Computed values

Calculations on the initial uptake of trichloro(cyclopentadienyl)hafnium after the inhibitor acetic acid (100 Pa; a layer with a one-molecule gap in each cell wherever it stays) on clean W(110) vs. a-Si3N4 bearing 4.3 NH2/nm² and 4.3 NH/nm² (precursor pressure of 10 Pa) with transition-state theory on optB88-vdW//r2SCAN+rVV10 (no better than guessing on published processes) (remark: r2SCAN+rVV10 missed its lab check on sticking probabilities; first steps on ideal surfaces, not a film's selectivity; one patch of a glass that a learned potential made; the limits are for a further step that takes 1 s or no time; the slab has a lower form; this approach missed its lab check on selectivity; uptake on Si3N4 may be too low; uptake on W(110) is rough) yield a lower limit of log10 of the uptake rate on W(110) over that on Si3N4 (150 °C) of -34.7, a lower limit of log10 of the uptake rate on W(110) over that on Si3N4 (250 °C) of -22.5, a lower limit of log10 of the uptake rate on W(110) over that on Si3N4 (350 °C) of -20.7, a upper limit of log10 of the uptake rate on W(110) over that on Si3N4 (150 °C) of -18.8, a upper limit of log10 of the uptake rate on W(110) over that on Si3N4 (250 °C) of -14.9 and a upper limit of log10 of the uptake rate on W(110) over that on Si3N4 (350 °C) of -12.3.